Calculated properties

Q: What does DFT-PBEsol give for ordered ZnTe0.25Se0.75 [P-43m, cubic]?
A: The m_h* (harmonic average over directions) is 0.196 m_0, the Hill shear modulus is 27.52 GPa, the VRH-averaged elastic modulus E is 71.75 GPa, the single-crystal elastic constant C11 is 84.23 GPa and the single-crystal elastic constant C12 is 49.22 GPa.

Task: estimate the PBE+D3(BJ) result for cubic lanthanum aluminate (remark: doubtful).
Answer: m_h* (harmonic average over directions) 0.914 m_0

Task: estimate the DFT-PBEsol result for GeSiO4 [F-43m] (remark: doubtful).
Answer: m_h* (harmonic average over directions) 1.669 m_0

Task: estimate the WC result for Sc2O3 [R-3c] (remark: doubtful).
Answer: m_h* (harmonic average over directions) 1.530 m_0

Q: What does DFT-PBEsol give for ZrSiC2 [P6_3mc, hexagonal]?
A: The m_h* (harmonic average over directions) is 0.701 m_0.

Q: What does DFT (LDA) give for AlScYN3 [P3m1, trigonal] (remark: doubtful: the gap is so narrow that the bands may be inverted)?
A: The m_h* (harmonic average over directions) is 0.425 m_0.

Task: estimate the DFT-PBE result for GaP (gallium phosphide) (-1.2% biaxial strain in the (001) plane).
Answer: m_h* (harmonic average over directions) 0.204 m_0, E_strained − E_unstrained 2.750 meV atom⁻¹ and ⟨σ_∥⟩ (tension positive) -1.674 GPa
Experiment gives unstrained GaP (F-43m) a hole mass of 0.6 m_e (weighted average).

Q: What does rev-vdW-DF2 give for cubic perovskite lead titanate?
A: The m_h* (harmonic average over directions) is 0.439 m_0.

Q: What does DFT-PBE give for LuNbO4 (lutetium niobate) [P-4m2, tetragonal]?
A: The m_h* (harmonic average over directions) is 1.538 m_0.

Q: What does PBE+D3(BJ) give for γ-InSe [R3m] (-0.5% biaxial strain in the (0001) plane)?
A: The m_h* (harmonic average over directions) is 0.122 m_0, the E_strained − E_unstrained is 0.338 meV atom⁻¹ and the ⟨σ_∥⟩ (tension positive) is -0.371 GPa.
Experiment gives unstrained InSe (γ, R3m) a hole mass of 0.73 m_e (in the basal plane, photoluminescence).

Q: What does DFT-PBEsol give for ordered SnSe1.25S0.75 [Cm, monoclinic] (remark: doubtful: the gap is so narrow that the bands may be inverted)?
A: The m_h* (harmonic average over directions) is 0.608 m_0.

Task: estimate the DFT-PBEsol result for Sn2CdMgO6 [Pmn2_1, orthorhombic] (-0.75% biaxial strain in the (001) plane) (remark: doubtful).
Answer: m_h* (harmonic average over directions) 2.713 m_0

Task: estimate the DFT-PBEsol result for Zn2CdTe3 [Cm, monoclinic] (Cm order with 44% unlike pairs).
Answer: m_h* (harmonic average over directions) 0.175 m_0

Q: What does DFT (r2SCAN) give for Sr2In2O5 [Ima2] (on the lattice of Ba2In2O5) (remark: doubtful)?
A: The m_h* (harmonic average over directions) is 0.742 m_0.

Task: estimate the DFT (LDA) result for GaSc3YN5 [Cm, monoclinic].
Answer: m_h* (harmonic average over directions) 0.509 m_0

Task: estimate the PBE+D3(BJ) result for Nb4Li2O11 [C2/m, monoclinic] (remark: doubtful).
Answer: m_h* (harmonic average over directions) 2.382 m_0

Q: What does DFT-PBEsol give for In2Sc2BN5 [R3m, rhombohedral]?
A: The m_h* (harmonic average over directions) is 0.688 m_0.

Q: What does PW91 give for TiSiC2 [P63mc] (on the lattice of HfSiC2)?
A: The m_h* (harmonic average over directions) is 1.113 m_0.

Task: estimate the DFT (r2SCAN) result for InPb2NbO6 [P4/mmm].
Answer: m_h* (harmonic average over directions) 0.670 m_0

Q: What does revPBE give for Al4In7GaN12 [P3m1]?
A: The m_h* (harmonic average over directions) is 0.238 m_0.

Task: estimate the DFT-PBE result for MgZn4S5 [I-4m2].
Answer: m_h* (harmonic average over directions) 0.445 m_0

Q: What does DFT (r2SCAN) give for Cs2S3 (dicesium trisulfide) [Cmc2_1, orthorhombic]?
A: The m_h* (harmonic average over directions) is 3.828 m_0.

Q: What does DFT-PBEsol give for SiC (silicon carbide) [P-6m2, hexagonal] (+2% uniaxial strain along [1-100], other dimensions held) (remark: doubtful)?
A: The m_h* (harmonic average over directions) is 0.717 m_0.
Experiment gives unstrained SiC (phase not stated) a hole mass of 1 m_e.

Q: What does DFT-PBE give for Ga2InBN4 [Pm, monoclinic]?
A: The m_h* (harmonic average over directions) is 0.390 m_0.